Calculated properties

| Crystal | Space group | Case | Method | Result |
|---|---|---|---|---|
| YScIn | P63/mmc | - | r²SCAN | CIELAB lightness L* 74; CIELAB a* 3; CIELAB b* (+ yellow, − blue) 4; C* value in CIELAB color space 5 |
| V2Pd8Zn | C2/m | - | r²SCAN | occupation n_3d per V atom 3.7; occupied V 3d band center relative to the Fermi level -2.04 eV; occupation n_4d per Pd atom 9.3; occupied Pd 4d band center relative to the Fermi level -3.06 eV; occupation n_3d per Zn atom 10; occupied Zn 3d band center relative to the Fermi level -7.13 eV |
| Ca2Au2In | Immm | - | r²SCAN | reflectivity (450 nm) 62 %; reflectivity (550 nm) 71 %; reflectivity (633 nm) 74 %; reflectivity (650 nm) 74 % |
| Sc4RuAl | C2/c | - | r²SCAN | enthalpy of formation -0.34 eV atom⁻¹ |
| Li2La3Pb4 | C2/m | - | r²SCAN | occupation n_6p per Pb atom 2.9; occupied Pb 6p band center relative to the Fermi level -1.80 eV |
| SrAuSn3 | Cmmm | - | r²SCAN | occupation n_5d per Au atom 9.6; occupied Au 5d band center relative to the Fermi level -5.53 eV; occupation n_5s per Sn atom 1.5; occupied Sn 5s band center relative to the Fermi level -7.63 eV; occupation n_5p per Sn atom 2.9; occupied Sn 5p band center relative to the Fermi level -3.08 eV |
| Ag2Au3S3 | C2 | - | r2SCAN+rVV10 | real part of the dielectric constant at a wavelength of 633 nm 7.7; optical dielectric constant (imaginary part, 633 nm) 3.1 |
| USbSe4 | C2/m | 121Sb Mössbauer resonance | r2SCAN+rVV10 | Sb isomer shift relative to InSb -7.54 mm/s; eQV_zz(Sb) -2.60 mm/s; electric field gradient V_zz at Sb 5.92 ×10²¹ V/m²; asymmetry parameter of the electric field gradient at Sb 0.57 |
| Sr2TiPd3As4 | P-4m2 | - | r²SCAN | partial DOS of Sr 4d states at E_F per eV and Sr atom 0.17; partial DOS of Ti 3d states at E_F per eV and Ti atom 1.70; partial DOS of Pd 4d states at E_F per eV and Pd atom 0.16; partial DOS of As 4s states at E_F per eV and As atom 0.024; partial DOS of As 4p states at E_F per eV and As atom 0.18 |
| Rb4AuO4 | I4/m | - | r²SCAN | Au-site μ_spin magnitude (incl. SOC) 0.18 μ_B; O-site μ_spin magnitude (incl. SOC) 0.12 μ_B; spin contribution to the total magnetic moment with SOC 0.75 μB per formula unit |
| Ca6PoSe5 | C2/m | - | r2SCAN shifted to the HSE06 gap+SOC | n_∞ 2.32; high-frequency dielectric constant 5.39; index of refraction at 589 nm 2.47; long-wavelength birefringence 0.001; optical birefringence at 589 nm 0.001; threshold energy for direct absorption of 1 per micrometer 2.82 eV |
| Ti3MoB4 | Pm | - | r²SCAN | modulus of rigidity (G) 205 GPa; elastic modulus 480 GPa; ν 0.17; mass density 5.64 g/cm^3; inverse volume compressibility 243 GPa; universal anisotropy index A^U 0.09 |